lanarkite (monobasic lead sulfate) by DFT-r2SCAN -> average phonon frequency of the Pb atoms 80 cm⁻¹, average phonon frequency of the S atoms 656 cm⁻¹, average phonon frequency of the O atoms 443 cm⁻¹
ZnCoTeO6 (P-31c), 300 K by r2SCAN+U -> median mean free path of heat carriers 29 nm, median v_g of heat-carrying phonons 3.3 km s⁻¹, median lifetime of the phonons responsible for heat conduction 7.5 ps
titanium sulfide (Ti2S) (Pnnm) by DFT-r2SCAN -> upper limit of the phonon spectrum 421 cm⁻¹, mean phonon frequency 264 cm⁻¹, θ_D (from mean phonon frequency) 506 K, largest gap in the phonon spectrum 0 cm⁻¹, vibrational energy at 0 K 49.1 meV atom⁻¹, c_v at 298 K 0.508 J g⁻¹ K⁻¹
strontium gallium aluminum sulfide (Sr2GaAlS5) (Cmc21) by DFT-r2SCAN -> maximum TSM electromechanical coupling k² 1.9 %, highest e_31,f under substrate clamping 0.29 C/m2, maximum energy harvesting figure of merit 0.62 GPa
BaAu2(SO4)4 (C2/m), 600 K by DFT-r2SCAN -> median mean free path of heat carriers 3.5 nm, median v_g of heat-carrying phonons 1.8 km s⁻¹, median lifetime of the phonons responsible for heat conduction 2.2 ps
AlB2-type niobium diboride (P6/mmm), B 1s, reference: ZrB2, in space group 191 by DFT-r2SCAN -> binding energy relative to the Fermi level 188.68 eV, XPS chemical shift 0.78 eV, initial-state shift 0.90 eV, final-state contribution to the core-level shift -0.12 eV
Sc2TeSe2 (Immm), Se 3d5/2 by DFT-HSE06 -> E_B measured from E_VBM 52.74 eV
MgZnNiTi3O9 (P3), 600 K by r2SCAN+U -> lattice contribution to the thermal conductivity 3.3 W/(m K), isotopically pure κ_ph 3.3 W/(m K), lattice thermal conductivity κ_L for 100 nm grains 2.8 W/(m K), phonon thermal diffusivity D_ph 0.88 mm²/s, ρc_v 3.73 MJ/(m³ K), heat-capacity-weighted anharmonic linewidth (% of frequency) 5.5
Ba3AlS4Cl (Pnma) by DFT-HSE06 -> high-frequency dielectric constant 4.25, refractive index n 2.06, refractive index anisotropy (Δn) 0.036, normal-incidence reflectivity from ε_∞ 0.120, high-frequency polarizability α_∞ 30.5 Å³ per formula unit
chalcopyrite MgSnP2 by DFT-r2SCAN -> ε_s 10.7
strontium rhodium zirconium oxide (Sr2RhZrO6) (C2/m) by DFT-r2SCAN -> enthalpy of formation -2.73 eV/atom
hafnium vanadium fluoride (HfVF6) (Fm-3m) by r2SCAN+U and HSE06 (remark: has imaginary modes) -> high-frequency dielectric constant 2.07, ε_ion 2.26, refractive index n 1.44, refractive index anisotropy (Δn) 0.000, normal-incidence reflectivity from ε_∞ 0.033, high-frequency polarizability α_∞ 8.50 Å³ per formula unit
BaCaPb (Pnma), electrons by r2SCAN + spin-orbit coupling (remark: The undoped crystal's own electrons and holes change the coefficient by 10 μV/K or more up to 10¹⁹ per cm³ at 600 K and up to 10²⁰ at 900 K, and the second set's often at heavier doping and lower temperature too. Those values hang on the gap, and on giving electrons and holes the same relaxation time. r2SCAN usually makes a gap too narrow. HSE06 gives these bands a gap of 0.38 eV) -> maximum power factor per unit relaxation time (PF/τ) for Seebeck magnitudes ≥ 100 μV/K at 300 K 3.3 ×10¹⁰ W/(m K² s), maximum power factor per unit relaxation time (PF/τ) for Seebeck magnitudes ≥ 100 μV/K at 600 K 11 ×10¹⁰ W/(m K² s)
Al2SeS2 (C2/m), 300 K by r2SCAN+rVV10 -> median mean free path of heat carriers 13 nm, median v_g of heat-carrying phonons 2.6 km s⁻¹, median lifetime of the phonons responsible for heat conduction 4.3 ps
manganese gallium tungsten oxide (MnGa2WO8) (Cmmm), 300 K by r2SCAN+U -> lattice thermal conductivity along the a axis 8.9 W/(m K), lattice thermal conductivity along [010] 5.4 W/(m K), lattice thermal conductivity along the c axis 9.7 W/(m K)
Ta-Nb-Ru compound Ta4Nb4Ru (I4/mmm) by PBEsol + spin-orbit coupling -> ω_p 5.6 eV, ⟨v_F²⟩^(1/2) 0.46 ×10⁶ m/s, sum of the spin-up and spin-down DOS at the Fermi energy 0.96 per eV per atom, EPC constant λ 0.61, transport electron-phonon coupling constant 0.58, λ_tr-weighted median phonon energy 19 meV